Simulation summary

At the PET-OMat-S (machine-learned potential) level, InGa2BAsP3 (Cm) shows an incompressibility of 74 GPa. At the Stillinger-Weber (force field) level, Zn5SSe4 (I-4, #82) shows an incompressibility of 72 GPa. According to SevenNet-l3i5 (machine-learned potential), Cd3Zn2Se3STe (Cm) has an incompressibility of 48 GPa. At the HSE06 level, Mg2YSi2 (P4/mmm, #123) shows an incompressibility of 74 GPa. According to HSEsol, Sr2YFeO6 (Fm-3m) (remark: not the ground state) has an incompressibility of 165 GPa. According to LDA, Mg3BN3 (magnesium boron nitride) (P4/mmm, #123) has an incompressibility of 130 GPa. At the PBEsol level, Cd2Mg3ZnO6 (P1, #1) shows an incompressibility of 117 GPa. At the PBEsol level, Cd2SnO4 (cadmium orthostannate) (C2/m, #12) shows an incompressibility of 81 GPa. At the PBEsol level, CsAg3Br4 (Pm-3m, #221) shows an incompressibility of 31 GPa. At the PBEsol level, W2SiGe3 (Amm2, #38) shows an incompressibility of 201 GPa. At the PBEsol level, ZnLi2SiS4 (Pmn21, #31) shows an incompressibility of 47 GPa. According to PET-MAD-S 1.6 (machine-learned potential), HfSiC2 (P63mc) has an incompressibility of 161 GPa. At the PBEsol level, CdSnSeO6 (P312, #149) shows an incompressibility of 125 GPa. At the PBEsol level, Tl2PdO2 (Cmc21, #36) shows an incompressibility of 29 GPa. According to PBEsol, Au2Ag2Al (I4/mmm, #139) has an incompressibility of 135 GPa. According to GAM, CsRbCdZnF6 (F-43m) has an incompressibility of 60 GPa. According to PBEsol, Sn5Ge4Pb3 (Cm) has an incompressibility of 42 GPa. According to PET-MAD-S 1.6 (machine-learned potential), K4SeTe (P4/mmm, #123) has an incompressibility of 16 GPa. At the SevenNet-0+D3(BJ) (machine-learned potential) level, LiLu2NbO6 (R3, #146) shows an incompressibility of 64 GPa. At the PET-OMat-S (machine-learned potential) level, GeSi8C (R3m, #160) shows an incompressibility of 90 GPa. According to PBEsol, Hf4P (Pm-3m) has an incompressibility of 124 GPa. At the PBEsol level, YScIn2N4 (P4/mmm, #123) shows an incompressibility of 178 GPa. At the PET-OMAD-S (machine-learned potential) level, alpha-cadmium(II) sulfate (at 4 gigapascals) shows an incompressibility of 91 GPa. According to HSE06, La2NiN2 (I4/mmm, #139) has an incompressibility of 116 GPa. At the HSE06 level, Al2S2Se (I41md) shows an incompressibility of 31 GPa. According to PET-MAD-S 1.6 (machine-learned potential), TiTaMoAl (Pmmm, #47) has an incompressibility of 155 GPa. According to PBEsol, ZnAlGaSe2STe (P1, #1) has an incompressibility of 42 GPa. At the PET-OMat-S (machine-learned potential) level, HfTiCo2W2 (Imm2, #44) shows an incompressibility of 203 GPa. At the PET-OMAD-S (machine-learned potential) level, ScHf2Ir3 (P4/mmm, #123) shows an incompressibility of 180 GPa. At the PBEsol level, VCo3Al2 (P4/mmm, #123) shows an incompressibility of 197 GPa. According to HSE06, TaNb2Mo2Rh (I4mm, #107) has an incompressibility of 239 GPa. According to PBEsol, V3TiC4 (Cmmm) has an incompressibility of 313 GPa.